- pre-reaction complex of the gas-phase ligand exchange ZrHCl<sub>3</sub> + AlH<sub>3</sub> → ZrH<sub>2</sub>Cl<sub>2</sub> + AlH<sub>2</sub>Cl, spin multiplicity 1: ωB97X-D3(BJ) H-Al MBO (additional reactant–reactant bond) 0.61, net charge of the first reactant fragment from Hirshfeld population analysis -0.13 e